Sn2SSe3 (P3m1, trigonal), (0001) biaxial strain, ε = -2.25%
functional: PBE+D3(BJ)
calculated smallest direct gap: 0.866 eV

Pd2AgAu (Fm-3m, cubic)
functional: GGA-PBE
remark: without LO-TO splitting
top optical phonon: 170 cm⁻¹

Co3Pd (P-6m2)
functional: EAM (force field)
volume: 12.2 Å³ per atom

HfTi3O8 (Immm, orthorhombic)
functional: GGA-PBE
energy of formation: -3.10 eV per atom

TaSnSe4 (P-3m1, trigonal)
functional: PBE+D3(BJ)
remark: without LO-TO splitting
top optical phonon: 270 cm⁻¹

Hf2S (P6_3/mmc, hexagonal), ε_biax = -2.4% in the (0001) plane, all other strains zero
functional: GGA-PBE
density of states within about 0.2 eV of the Fermi level: 0.437 states/eV per atom
energy relative to the unstrained cell: 21.50 meV/atom
mean in-plane stress, positive in tension: -7.663 GPa

Hf2CoPt2Si4 (Imm2, orthorhombic)
functional: GGA-PBE
energy of formation: -0.47 eV per atom

AgGaSSe (R3m)
functional: optB88-vdW
remark: without LO-TO splitting
top optical phonon: 294 cm⁻¹